Simulation summary

| Crystal | Symmetry | System | Method | Remark | Result |
|---|---|---|---|---|---|
| zinc-blende CdTe | F-43m | As on Te's site next to Cl on Te's site, charge 0 | r2SCAN | such values missed their lab check, which had only other elements | average change in tellurium 3d binding energy from its perfect-crystal value for 2 atoms 6.0 Å from the defect center (initial-state approximation) 0.09 eV; mean Te 3d BE shift vs. defect-free bulk in the initial-state approximation (2 atoms 6.1 Å from the defect centre, lower-valued of 2 groups at this distance) -0.11 eV; initial-state chemical shift of the tellurium 3d binding energy, referenced to the perfect lattice, for the atom with the higher value of 2 distinct kinds lying 6.1 Å from the centre of the defect 0.12 eV; initial-state Te 3d core-level shift ΔE<sub>B</sub> with respect to the perfect crystal for the atom at 6.9 Å from the defect centre 0.10 eV; initial-state Te 3d core-level shift ΔE<sub>B</sub> with respect to the perfect crystal for the atom at 7.1 Å from the defect centre -0.12 eV |
| Sn-doped AlP (F-43m, 6.25% of Al sites substituted, 1.5×10²¹ cm⁻³) | - | periodic dopants in the neutral charge state, lattice vectors of the r2SCAN-relaxed undoped host, spin-orbit effects omitted | TASK on r²SCAN geometries | the same calculation in HSE06 missed its lab check | rigid-band electron optical effective mass of the undoped host at equal carrier density 0.439 mₑ; rigid-band unscreened plasma energy of the pristine host at equal electron density 2.19 eV |
| OH⁻-mediated Si–Ge bond scission in the SiGe model cluster Si(GeH<sub>3</sub>)(OH)<sub>2</sub>-GeH<sub>3</sub> in water | - | etchant 1 mol dm⁻³, 1 additional explicit solvent water, associative mechanism | ωB97M-V/C-PCM//B3LYP-D4 | this method missed its lab check; with so few waters the separated reactants lie too high, so the etchant seems too reactive | Gibbs free energy change from the separated reactants to the product complex at 25 °C -129.0 kJ/mol |
| β-Si3N4(0001) with 6.0 NH2 and 6.0 NH per nm² | - | reaction N-Ta(NMe2)4* + NH3 + NH3 → N-Ta(NH2)(NMe2)3* + HNMe2 + NH3 (co-reactant's ligand exchange; following N-H* + Ta(NMe2)5 → N-Ta(NMe2)4* + HNMe2; the grafted Ta is bonded to one NH of the surface), 1.50 nm² cell | transition-state theory on rev-vdW-DF2//r²SCAN+rVV10 | r2SCAN+rVV10 missed its lab check on barriers | base-10 log of the elementary-step rate constant, in s⁻¹, from the adsorbed initial state at 100 °C -2.0; base-10 log of the elementary-step rate constant, in s⁻¹, from the adsorbed initial state at 200 °C 0.4; base-10 log of the elementary-step rate constant, in s⁻¹, from the adsorbed initial state at 300 °C 2.0; base-10 log of the elementary-step rate constant, in s⁻¹, from the adsorbed initial state at 400 °C 3.2 |
| low-density amorphous InGaZnO<sub>4</sub> (5.53 g/cm³) | - | Zn atom (neighbours O at 1.87 and 1.98 Å; H at 1.59 Å; nearest metal Zn at 2.64 Å; 1.59 Å from the defect) at an O vacancy holding one H (charge -1; as H on metal; the missing O was bonded to 1 Ga and 2 Zn; nearest metals Zn at 1.2 Å, Zn at 1.8 Å, Ga at 1.9 Å, Zn at 3.3 Å and Ga at 3.8 Å) | r2SCAN | such values missed their lab check; a learned potential made the glass; it may ionize in a larger cell; metals trap two of the electrons, and in HSE06 such forms are almost never as stable as charge +1 | ⁶⁷Zn NMR quadrupolar coupling parameter C_Q 46.4 MHz; quadrupolar asymmetry parameter η<sub>Q</sub> 0.70 |
| Si | - | Se–Ga complex (Se<sub>Si</sub>–Ga<sub>Si</sub>), charge 0, spin 1/2, about C3v symmetry, nucleus: Si with 4 Si at 2.36 Å, 5.83 Å from the atom with the most spin, mean of 6 alike | DD-PBE0 on HSE06 geometries | probably depends on the cell's size; the isotropic part lacks core polarization | isotropic ²⁹Si hyperfine parameter A<sub>iso</sub> -18.9 MHz; A<sub>dip</sub>(²⁹Si) (A∥ = A<sub>iso</sub> + 2A_dip) -0.48 MHz |
| O_i near the SiO<sub>2</sub>/GaN interface, both polar faces of GaN | - | in the GaN layer, 0.1 Å from its Ga-polar (0001) boundary with SiO<sub>2</sub> (interface 1), 0 state bonded to 2 Si, -2 state to 2 Ga | HSE06 | one site in one model; shallow levels aren't counted; the defect moves or rebonds away from this site | equilibrium trap charge state with the Fermi level at E<sub>v</sub> of GaN 0.00 e; stable charge state for the Fermi level at the GaN conduction band minimum -2 e |
| amorphous oxide of In and Zn in the atomic ratio 5:1 | - | In atom (neighbours O at 2.07, 2.09, 2.09 and 2.12 Å; nearest metal In at 3.21 Å; 2.21 Å from the defect) at an O vacancy (charge +2; the missing O was bonded to 3 In; nearest metals In at 2.2 Å, In at 2.4 Å, In at 2.7 Å, Zn at 2.9 Å and In at 3.4 Å) | r2SCAN | not checked against measurements; a learned potential made the glass; without the cell's charged background, about 0.2 eV higher per unit of positive charge; with the core hole its sign may differ | initial-state In 1s core-level shift (CLS) from the mean In binding energy in the defect-free film 0.93 eV; initial-state In 1s core-level binding energy shift relative to the same atom in the defect-free structure 0.87 eV |
| alpha-quartz SiO<sub>2</sub> | - | S–Al complex (S<sub>O</sub>–Al<sub>Si</sub>), charge 0, spin 1/2, about C1 symmetry, nucleus: Si with 3 O at 1.59 to 1.60 Å and 1 S at 2.12 Å, 2.12 Å from the atom with the most spin | PBEsol on HSE06 geometries | the isotropic part lacks core polarization | isotropic ²⁹Si hyperfine parameter A<sub>iso</sub> 22.6 MHz; A<sub>dip</sub>(²⁹Si) (A∥ = A<sub>iso</sub> + 2A_dip) 0.43 MHz |
| Ge(110):H (one H per top Ge atom) after 8.8 nm⁻² of the H is displaced by Cl | - | periodic surface cell, 1.36 nm² in area | rev-vdW-DF2//r²SCAN+rVV10 | r2SCAN+rVV10 missed its lab check on level shifts | shift of the vacuum level from the unmodified surface, relative to the potential deep in the slab 1.74 eV |
| amorphous In-Ga-Zn-O (In:Ga:Zn = 1:4:1) | - | In atom (with a share of the trapped electrons; neighbours O at 2.05, 2.14, 2.34 and 2.41 Å; nearest metal Ga at 2.78 Å; 1.84 Å from the defect) at an O vacancy (charge 0; the missing O was bonded to 3 In and 1 Ga; nearest metals Ga at 1.6 Å, In at 1.8 Å, In at 2.6 Å, In at 2.7 Å and Ga at 3.2 Å) | r²SCAN ΔSCF | not checked against measurements; a learned potential made the glass | ΔBE(In 3d) relative to the In mean in the defect-free film 0.13 eV |
| loss of one Cl atom from adsorbed AlHCl<sub>2</sub> to the surface, forming AlHCl* and Cl*, on Al-terminated Ni<sub>2</sub>Al<sub>3</sub>(10-11) | - | - | harmonic transition-state theory on optB88-vdW//rev-vdW-DF2 | the same calculation in rev-vdW-DF2 missed its lab check on barriers | log10 of the forward rate constant in s⁻¹ at 200 °C 7.4; log10 of the forward rate constant in s⁻¹ at 300 °C 8.3; log10 of the forward rate constant in s⁻¹ at 400 °C 9.0; common logarithm of the rate constant of the back reaction in s⁻¹ per site, at 300 °C and unit coverages 7.7; log₁₀ of the surface reaction probability per collision from the gas phase at 300 °C 0.0 |
| antipolar orthorhombic (Pbca) HfO<sub>2</sub> doped with 12.5 cat.% Y, charge-compensated by oxygen vacancies on 3.12% of the O sites | - | polar-phase (001) in-plane lattice, ε<sub>∥</sub> = -2%, this phase in its lowest-energy epitaxial orientation, single quasirandom Hf<sub>28</sub>Y<sub>4</sub>O<sub>62</sub> supercell | PBEsol | not checked against measurements | relative energy (polar Pca2_1 film = 0) -32.8 meV per formula unit |
| bare Ru(10-10) | - | ordered monolayer of the phosphonic acid C12H27O3P (R-PO(OH)2 → RPO3H* + ½ H2, R = dodecyl), 3.49 molecules per nm², 2 per cell | rev-vdW-DF2 | not checked against measurements | SAM formation energy per molecule vs the unfunctionalized surface and gas-phase precursor (negative if exothermic) -3.26 eV; grafting energy per unit area from the vapour onto the ungrafted surface (negative = favourable) -11.4 eV/nm²; work function of the unfunctionalized surface 5.05 eV |
| baddeleyite (ZrO<sub>2</sub>) | - | C–C complex (C<sub>O</sub>–C<sub>O</sub>), net charge -1, electron spin 1/2, host O sites with 4 bonds to Zr averaging 2.21 Å and 3 averaging 2.09 Å, symmetry close to C1 | HSE06 | this charge is never the stable one | total spin population on the C atoms 0.55 electrons; total spin population on the O atoms 0.16 electrons; total spin population on the Zr atoms 0.29 electrons |
| the reactant complex of the gas-phase protolysis MoO2(CH3O)Cl + CH3OH → MoO2(CH3O)2 + HCl | - | singlet | PBE0-D3(BJ)//ωB97X-D3(BJ) | not checked against measurements | relative enthalpy at 298 K (vs. separated reactants) -40.9 kJ/mol |
| Mg at the Σ19 (331) symmetric tilt boundary about the [1-10] axis in fcc Cu | - | 1 solute atom per 1.11 nm² | r2SCAN | not checked against measurements | solute energy at the most stable free-surface site on either side of the fracture, relative to substitutional solution in bulk Cu (negative = segregates) -0.77 eV |
| amorphous oxide of In and Ga in the atomic ratio 1:1 | - | Ga atom (bonded to 4 O; 3.56 Å from the defect) at an O vacancy with one H 3.2 Å away (charge -1; as H on metal; the missing O was bonded to 3 In and 1 Ga; the metals nearest to the vacant site are Ga at 1.7 Å, In at 1.8 Å, In at 2.5 Å, Ga at 3.6 Å and Ga at 3.7 Å) | r2SCAN | not checked against measurements; a learned potential made the glass; metals trap two of the electrons, and in HSE06 such forms are almost never as stable as charge +1; without the cell's charged background, about 0.2 eV higher per unit of positive charge; with the core hole its sign may differ | initial-state Ga 1s core-level shift (CLS) from the mean Ga binding energy in the defect-free film -0.13 eV; initial-state Ga 1s core-level binding energy shift relative to the same atom in the defect-free structure -0.19 eV |
| OH-covered wurtzite ZnO(0001) with 5.6 bridging OH groups per nm² | - | reaction O-H* + In(NMe2)3 → O-In(NMe2)2* + HNMe2 (first ligand exchange), slab model with a 1.08 nm² lateral cell | r²SCAN+rVV10 | not checked against measurements; a more strongly bound state lies off this path; the polar slab has an unscreened field | ΔE<sub>ads</sub> before reaction (negative if bound) -3.24 eV |
| interstitial nitrogen in the subsurface region of stepped Ir(211) | - | 7 N adatoms per cell (9.6 nm⁻²), the most weakly bound one moved to its preferred site between 2.15 and 4.3 Å deep while the rest remain adsorbed | rev-vdW-DF2 | this method missed its lab check on pure metals; reference state: metastable, as a structure with two adatoms bonded lies lower | E<sub>rel</sub> with respect to N_ads 1.52 eV |
| amorphous In-Ga oxide (In:Ga = 1:2) | - | O atom (bonded to 1 In and 3 Ga at 1.86 to 2.27 Å), defect-free, quenched sample 4 | HSE06 on r²SCAN geometries | such values missed their lab check; a learned potential made the glass | ¹⁷O NMR quadrupolar coupling parameter C_Q 3.19 MHz |
| hexagonal La<sub>2</sub>O<sub>3</sub> | P-3m1, trigonal | C substituting for O (C<sub>O</sub>), spin-polarized, total moment 0 μB at charge state +4 and 1 μB at charge state +3, not the lowest-energy structure but a metastable one at charge state +4 | r2SCAN | one charge is never the lowest (negative U); the host also self-traps holes; such barriers missed their lab check, and real ones can be far lower | classical hole capture barrier at charge +3 from the configuration coordinate diagram 0.11 eV; Marcus-theory energy barrier to hole capture, initial charge +3 0.11 eV |
| GaN | - | Be–Ca complex (Be<sub>i</sub>–Ca<sub>Ga</sub>), charge +1, C1 but nearly Cs symmetry, local vibrational mode: the highest of 9 found about its light atoms, mainly a stretch of N-Be | r2SCAN | further local modes may be missing | ω<sub>harm</sub> 1005 cm^-1; harmonic wavenumber after ¹⁴N → ¹⁵N isotope substitution at an N site 1.59 Å from the defect Be atom 996 cm^-1 |
| amorphous SiOCN with 11% H (modelled as Si40O40N18C10H14) | - | reaction Si-O + H2S → Si-SH + H-O of one molecule with one Si-O bond, at one 1.62 Å bond picked as typical, with the attacked Si bonded to 3 O and 1 N, and the leaving O to 2 Si at an angle of 120° to the bond | r²SCAN on r²SCAN+rVV10 geometries | barely checked against measurements; the glass is a bond-switching model; probably about 0.2 eV too low, to judge by coupled cluster on molecules; the attacked bond doesn't fully break | reaction barrier measured from the free molecule and the empty glass 3.04 eV; activation barrier ΔE‡ referenced to the molecule's most stable precursor state at the bond 3.15 eV |